Simulation summary

r²SCAN+rVV10 run on Mg0.25Mn0.75Se [F-43m], randomly substituted solid solution finished: ⟨dNN(Mg–Se)⟩ = 2.56 Å, ⟨dNN(Mn–Se)⟩ = 2.52 Å
HSE06 run on GaZn2CuS4 (001) surface [I-42m], terminated by half a layer of Zn over 2 S, from the bulk band edges finished: ionization potential = 5.7 eV
r2SCAN run on AlGa3Cu4Se8 (001) surface [P1], terminated by Se over Ga, Se and Al, from the bulk band edges finished: ionization potential = 5.2 eV
r²SCAN with HSE06 band edges run on LaCN2Cl [P2_1/m], Zr_La defect, in equilibrium with the phases into which the crystal would decompose finished: E_form (EF at midgap) = 2.77 eV